First-principles data

GGA-PBEsol run on (11-20)-oriented LaIrGe surface (P6_3/mmc), 4.3 Å thin film finished: surface formation energy = 1.20 J/m²
r2SCAN meta-GGA run on (10-10)-oriented ScHf2N3 surface (P-3m1), 11.0 Å thin film finished: surface formation energy = 3.08 J/m²